Calculated properties

Compound, Space group, Case, Theory, Remark, Result
cubic Al1 Ru1, Pm-3m, "free-standing 2.32 nm thick (110) film, 11-atomic-layer-thick film", r²SCAN, "magnetic here, unlike the bulk, perhaps spuriously; functionals differ widely on its moments", maximum atomic magnetic moment 0.32 μB; lowest site magnetic moment (largest moment taken as positive) -0.03 μB; signed sum of atomic magnetic moments in the 22-atom cell 0.64 μB
interstitial H near the interface of pseudomorphic Si0.5Ge0.5 on Si(001), -, "8.1 Å into Si0.5Ge0.5 from interface 1, bonded to 1 Ge + 1 Si at charge +1 and to 1 Si at charge -1", TASK, one site in one model; one charge is only metastable; the same calculation in HSE06 missed its lab check, 0/-1 CTL relative to the Si0.5Ge0.5 VBM -0.16 eV